When holes in CaSn5Se6 [C2/m] is calculated with HSE06+SOC, the maximum S²σ/τ at 300 K for abs(S) ≥ 100 μV/K is 8.8 ×10¹⁰ W/(m K² s).
When MgSc2HfN4 [P2/m] is calculated with HSE06+SOC, the thermopower of the undoped material at 600 K assuming DOS-proportional scattering is -553 uV/K and the thermopower of the undoped material at 900 K assuming DOS-proportional scattering is -411 uV/K.
When CuZn2F6 [P21/c] is calculated with r²SCAN, the vibrational free energy at 50 K is 48 meV per atom, the vibrational free energy at 100 K is 46 meV per atom, the vibrational free energy at 200 K is 33 meV per atom, the vibrational free energy at 298 K is 11 meV per atom, the vibrational free energy at 600 K is -95 meV per atom and the vibrational free energy at 1000 K is -294 meV per atom.
We ran HSE06+SOC on conduction electrons in In₂GeS₄ [C2/m] and found that its Seebeck coefficient α for a doping density of 1e+18/cm³ at 300 K is -437 uV/K, its Seebeck coefficient α for a doping density of 1e+19/cm³ at 300 K is -250 uV/K, its Seebeck coefficient α for a doping density of 1e+20/cm³ at 300 K is -113 uV/K and its Seebeck coefficient α for a doping density of 1e+21/cm³ at 300 K is -30 uV/K.